First-principles data

Within TM, neutral interstitial vanadium in V₂PtSe₆ (space group No. 12) (relative to the pure elements, supercell of 27 atoms) (remark: doubtful: it includes the strain energy of another functional's geometry) is found to have a formation enthalpy of -0.8 eV. Pt_Pd (site 1 of 3) in Sn₃CuPd₄Sr₂ (space group No. 115) (site fraction 1/16) was studied in HSEsol, where its density of states within about 0.4 eV of the Fermi energy equals 0.416 states/eV per atom. the AlSr (101̄0) surface (space group No. 194) (thickness t = 3.9 Å) was studied in PBEsol, where its γ_surf equals 0.8 J m-2. the AlCa₂GeAs (010) surface (space group No. 11) (thickness t = 12.7 Å) was studied in HSEsol, where its theoretical E_g equals 1.0 eV. A (10-10) film of Zr₃C₂N (~8 Å slab cut parallel to {211} of the cubic parent structure, with Si occupying the outermost C sites) was studied in LDA, where its density of states within about 0.2 eV of the Fermi energy equals 0.538 states/eV per atom. Within PBEsol+DMFT, MAX-phase GaV₂C is found to have a largest lasting magnetic moment of any d shell in the paramagnetic regime of 0.162 Bohr magnetons and a largest instantaneous d-electron local moment of 1.795 Bohr magnetons. Neutral Vac_Co (6-fold site) in Co₇Zr₄Ge₃Si₃ (space group No. 160) (34 atoms per supercell) was studied in r²SCAN+rVV10 (remark: doubtful: the average over energy may be far from the value at the Fermi level itself, and can even change the other way), where its density of states within about 0.4 eV of the Fermi energy equals 0.469 states/eV per atom. A neutral I interstitial in Ca2AgO6I (space group R3) (30-atom cell, from the pure elements) was studied in HSE06 (remark: doubtful: it includes the strain energy of another functional's geometry), where its formation enthalpy equals 3.9 eV.